r2SCAN+rVV10 gives Pb-site In in lead tetraborate (PbB$_4$O$_7$) in Pmn2$_1$ (1 in 4) a total spin moment m$_s$ of the cell of 1 Bohr magnetons and a largest local magnetic moment (spin contribution) of 0.286 Bohr magnetons.